{"formula": "RuRh2Co", "sg": "No. 166", "case": "(11-20) surface, 7.9 Å thick film", "xc": "vdW-DF", "work function [eV]": 4.20}
{"formula": "Zr4Ag", "sg": "I4/m", "case": "(101) surface, 3.6 Å film", "xc": "r2SCAN", "work function [eV]": 3.33}
{"formula": "BaAgZn2", "sg": "No. 166", "case": "(11-20) surface, 4.5 Å thick film", "xc": "r2SCAN+SOC", "work function [eV]": 2.88}
{"formula": "ZrTi4Ir", "sg": "No. 12", "case": "(100) surface, 4.0 Å thick film", "xc": "rev-vdW-DF2", "work function [eV]": 3.73}
{"formula": "BaScAs", "sg": "P4/nmm", "case": "(101) surface, 11.9 Å film", "xc": "r2SCAN", "work function [eV]": 2.27}
{"formula": "Au3Ge2", "sg": "No. 2", "case": "(010) surface, 15.8 Å thick film", "xc": "LDA", "work function [eV]": 4.70}
{"formula": "Ta2W", "sg": "No. 63", "case": "(110) surface, 9.4 Å thick film", "xc": "HSE06", "work function [eV]": 3.65}
{"formula": "Mn3Pt2Ni5", "sg": "No. 47", "case": "(110) surface, 4.2 Å thick film", "xc": "r2SCAN", "work function [eV]": 4.75}